DFT results

| Formula | Functional | Minimum distance across the interface d_min [angstrom] | Dipole-induced potential shift at the interface [eV] |
|---|---|---|---|
| In (001) (I4/mmm) on BaS3 (001) (P-42_1m) | r2SCAN+rVV10 | 2.62 | -0.89 |